Simulation summary

- conversion of aqueous [Ce(C5H7O2)(H2O)7]²⁺ to [Ce(C5H7O2)(OH)(H2O)5]⁺ and H⁺ accompanied by loss of one H2O, ligand, in any protonation state: acetylacetonate: ωB97M-V/C-PCM//B3LYP-D4 with no outer waters and a literature proton hydration energy (remark: the same calculation in ωB97M-V/SMD missed its lab check) acid ionization constant (pK_a) at 25 °C 8.1
- the aqueous equilibrium [Si(C2H4NO2)(OH)3] + H2O ⇌ [Si(C2H4NO2)(OH)4]⁻ + H⁺, ligand, in any protonation state: glycinate: DLPNO-CCSD(T)/CBS//B3LYP-D4 plus ωB97M-V/SMD solvation with no outer waters and a literature proton hydration energy (remark: the same calculation in ωB97M-V/SMD missed its lab check; the method's mean absolute error on like measurements is 4.4 log units) acid ionization constant (pK_a) at 25 °C 10.8
- aqueous protolytic equilibrium [Ru(C4H5O6)(H2O)4]²⁺ ⇄ [Ru(C4H4O6)(H2O)4]⁺ + H⁺, ligand, in any protonation state: L-tartrate: ωB97M-V/C-PCM//B3LYP-D4 with no outer waters and a literature proton hydration energy (remark: the same calculation in ωB97M-V/SMD missed its lab check) acid ionization constant (pK_a) at 25 °C -9.5
- aqueous protolytic equilibrium [Ga(HO2)(H2O)5]²⁺ ⇄ [Ga(HO2)(OH)(H2O)4]⁺ + H⁺, ligand, in any protonation state: peroxide: ωB97M-V/SMD//B3LYP-D4 with 12 explicit outer waters plus a DLPNO-CCSD(T) correction found without them (remark: the same calculation in ωB97M-V/SMD missed its lab check; the method's mean absolute error on like measurements is 1.9 log units) acid ionization constant (pK_a) at 25 °C 5.4
- aqueous protolytic equilibrium [Ga(C2H4NO2)(H2O)4]²⁺ ⇄ [Ga(C2H4NO2)(OH)(H2O)3]⁺ + H⁺, ligand, in any protonation state: glycinate: ωB97M-V/SMD//B3LYP-D4 with no outer waters and a literature proton hydration energy (remark: this method missed its lab check; the method's mean absolute error on like measurements is 4.1 log units) acid ionization constant (pK_a) at 25 °C -3.0, Δ_rG⦵(25 °C) -17.2 kJ mol⁻¹
- the aqueous equilibrium [Ni(C2H5O7P2)(H2O)4]⁻ ⇌ [Ni(C2H4O7P2)(H2O)4]²⁻ + H⁺, ligand, in any protonation state: 1-hydroxyethane-1,1-diphosphonate: r2SCAN-D4/SMD//B3LYP-D4 with 12 explicit outer waters (remark: the same calculation in ωB97M-V/SMD missed its lab check; the method's mean absolute error on like measurements is 2.6 log units) acid ionization constant (pK_a) at 25 °C 8.2
- the aqueous equilibrium [Cu(C3H3O4)(H2O)4]⁺ ⇌ [Cu(C3H2O4)(H2O)3] + H2O + H⁺, ligand, in any protonation state: malonate: ωB97M-V/C-PCM//B3LYP-D4 with no outer waters and a literature proton hydration energy (remark: the same calculation in ωB97M-V/SMD missed its lab check) acid ionization constant (pK_a) at 25 °C -3.0
- aqueous protolytic equilibrium [Cd(NH2OH)(H2O)5]²⁺ ⇄ [Cd(NH2OH)(OH)(H2O)4]⁺ + H⁺, ligand, in any protonation state: hydroxylamine: ωB97M-V/SMD//B3LYP-D4 with no outer waters and a literature proton hydration energy (remark: this method missed its lab check; the method's mean absolute error on like measurements is 4.1 log units) acid ionization constant (pK_a) at 25 °C 6.4, Δ_rG⦵(25 °C) 36.4 kJ mol⁻¹
- the aqueous equilibrium [Ta(C2H3O2)(OH)4(H2O)] ⇌ [Ta(C2H3O2)(OH)5]⁻ + H⁺, ligand, in any protonation state: acetate: PBE0-D3(BJ)/SMD//B3LYP-D4 with no outer waters and a literature proton hydration energy (remark: the same calculation in ωB97M-V/SMD missed its lab check; the method's mean absolute error on like measurements is 4.1 log units) acid ionization constant (pK_a) at 25 °C 7.8
- [Bi(OH)3](aq) + H2O ⇌ [Bi(OH)4]⁻(aq) + H⁺(aq): LC-ωPBE-D3(BJ)/SMD//B3LYP-D4 with no outer waters and a literature proton hydration energy (remark: the same calculation in ωB97M-V/SMD missed its lab check; the method's mean absolute error on like measurements is 4.1 log units) acid ionization constant (pK_a) at 25 °C 19.5
- aqueous equilibrium C3H12N2²⁺ ⇌ C3H11N2⁺ + H⁺, ligand, in any protonation state: 1,3-diaminopropane: PBE0-D3(BJ)/SMD//B3LYP-D4 with 12 explicit outer waters (remark: the method's mean absolute error on like measurements is 1.6 log units; a structure keeps a stray imaginary mode) acid ionization constant (pK_a) at 25 °C 9.0
- [Co(HSO4)(H2O)5]⁺(aq) = [Co(SO4)(H2O)5](aq) + H⁺(aq), ligand, in any protonation state: sulfate: ωB97M-V/C-PCM//B3LYP-D4 with no outer waters and a literature proton hydration energy (remark: the same calculation in ωB97M-V/SMD missed its lab check) acid ionization constant (pK_a) at 25 °C -4.7
- aqueous protolytic equilibrium [W(OH)2(H2O)4]²⁺ ⇄ [W(OH)3(H2O)3]⁺ + H⁺: ωB97M-V/C-PCM//B3LYP-D4 with no outer waters and a literature proton hydration energy (remark: the same calculation in ωB97M-V/SMD missed its lab check) acid ionization constant (pK_a) at 25 °C -10.4
- ionization of [Ge(C6H6O7)(OH)2(H2O)] in water to its conjugate base [Ge(C6H5O7)(OH)2(H2O)]⁻ and H⁺, ligand, in any protonation state: citrate: ωB97M-V/SMD//B3LYP-D4 with no outer waters and a literature proton hydration energy (remark: this method missed its lab check; the method's mean absolute error on like measurements is 4.1 log units) acid ionization constant (pK_a) at 25 °C -4.0, Δ_rG⦵(25 °C) -23.1 kJ mol⁻¹
- the aqueous equilibrium [Zn(OH)2(H2O)3] ⇌ [Zn(OH)3(H2O)]⁻ + H2O + H⁺: LC-ωPBE-D3(BJ)/SMD//B3LYP-D4 with no outer waters and a literature proton hydration energy (remark: the same calculation in ωB97M-V/SMD missed its lab check; the method's mean absolute error on like measurements is 4.1 log units) acid ionization constant (pK_a) at 25 °C 10.3
- aqueous protolytic equilibrium [VO(H2O)5]²⁺ ⇄ [VO(OH)(H2O)4]⁺ + H⁺: ωB97M-V/SMD//B3LYP-D4 with no outer waters and a literature proton hydration energy (remark: this method missed its lab check; the method's mean absolute error on like measurements is 4.1 log units) acid ionization constant (pK_a) at 25 °C -1.2, Δ_rG⦵(25 °C) -6.8 kJ mol⁻¹
- aqueous equilibrium C6H22N4⁴⁺ ⇌ C6H21N4³⁺ + H⁺, ligand, in any protonation state: triethylenetetramine: DLPNO-CCSD(T)/CBS//B3LYP-D4 plus ωB97M-V/SMD solvation with no outer waters and a literature proton hydration energy (remark: the same calculation in ωB97M-V/SMD missed its lab check; the method's mean absolute error on like measurements is 3.2 log units) acid ionization constant (pK_a) at 25 °C 1.4
- aqueous protolytic equilibrium [FeF(H2O)5]²⁺ ⇄ [FeF(OH)(H2O)4]⁺ + H⁺: PBE0-D3(BJ)/SMD//B3LYP-D4 with no outer waters and a literature proton hydration energy (remark: the same calculation in ωB97M-V/SMD missed its lab check; the method's mean absolute error on like measurements is 4.1 log units) acid ionization constant (pK_a) at 25 °C -1.7
- dissociation of C10H16N2O8 into H⁺ and C10H15N2O8⁻ in aqueous solution, ligand, in any protonation state: ethylenediaminetetraacetate: r2SCAN-D4/SMD//B3LYP-D4 with no outer waters and a literature proton hydration energy (remark: the same calculation in ωB97M-V/SMD missed its lab check; the method's mean absolute error on like measurements is 3.4 log units) acid ionization constant (pK_a) at 25 °C 3.0
- ionization of the monoanion [Mn(OH)3(H2O)]⁻ to the dianion [Mn(OH)4]²⁻ and H⁺ in aqueous media: r2SCAN-D4/SMD//B3LYP-D4 with no outer waters and a literature proton hydration energy (remark: the same calculation in ωB97M-V/SMD missed its lab check; the method's mean absolute error on like measurements is 4.0 log units) acid ionization constant (pK_a) at 25 °C 16.9
- aqueous protolytic equilibrium [Fe(OH)(H2O)5]²⁺ ⇄ [Fe(OH)2(H2O)4]⁺ + H⁺: PBE0-D3(BJ)/SMD//B3LYP-D4 with 12 explicit outer waters (remark: the same calculation in ωB97M-V/SMD missed its lab check; the method's mean absolute error on like measurements is 2.2 log units) acid ionization constant (pK_a) at 25 °C 2.9
- the aqueous equilibrium [Zr(H2O)8]⁴⁺ ⇌ [Zr(OH)(H2O)6]³⁺ + H2O + H⁺: ωB97M-V/SMD//B3LYP-D4 with no outer waters and a literature proton hydration energy (remark: this method missed its lab check; the method's mean absolute error on like measurements is 4.1 log units) acid ionization constant (pK_a) at 25 °C -7.3, Δ_rG⦵(25 °C) -41.6 kJ mol⁻¹
- ionization of the monoanion [WO2(O2)(OH)]⁻ to the dianion [WO3(O2)]²⁻ and H⁺ in aqueous media, ligand, in any protonation state: peroxide: PBE0-D3(BJ)/SMD//B3LYP-D4 with 12 explicit outer waters (remark: the same calculation in ωB97M-V/SMD missed its lab check; the method's mean absolute error on like measurements is 2.2 log units) acid ionization constant (pK_a) at 25 °C 5.4
- the aqueous equilibrium C4H6O5 ⇌ C4H5O5⁻ + H⁺, ligand, in any protonation state: L-malate: LC-ωPBE-D3(BJ)/SMD//B3LYP-D4 with no outer waters and a literature proton hydration energy (remark: the same calculation in ωB97M-V/SMD missed its lab check; the method's mean absolute error on like measurements is 3.8 log units) acid ionization constant (pK_a) at 25 °C 2.6